First-principles data

vdW-DF gives the (100) surface of CsRh2As2 in I4/mmm (8.0 Å film) a work function of 3.5 eV. TM gives W2O3I2Br2 in P1 (remark: doubtful: it includes the strain energy of another functional's geometry) a formation energy of -1.2 eV per atom. HSE06 gives a neutral Ag vacancy in AgCu7 in P2/m (32-atom cell) a density of states within about 0.4 eV of the Fermi level of 0.220 states/eV per atom. HISS gives hexagonal Co2PdNi(11-20) surface in P-6m2 (5.1-Å-thick slab) (remark: doubtful: the cells may be in different spin or electronic states, so their differences needn't come from the stated change) a work function of 4.4 eV. rev-vdW-DF2 predicts that monoclinic Ti2TaMo6(001) surface in C2/m (8.2-Å-thick slab) has a work function of 3.6 eV. revPBE0 predicts that trigonal ordered Rb0.5K0.5AgTe in P-3m1 has a calculated widest gap near the Fermi level of 1.993 eV and a calculated gap between filled and empty levels of 1.993 eV. AM05 gives a neutral Si vacancy in tetragonal CaPt3Si in I4mm (pure-element reservoirs, 25-atom supercell) (remark: doubtful: it includes the strain energy of another functional's geometry) a formation energy of 3.9 eV. HSEsol predicts that a neutral Ti vacancy (site 1 of 2) in Ti3NTe in Cmcm (30-atom cell) has a density of states within about 0.4 eV of the Fermi level of 0.514 states/eV per atom.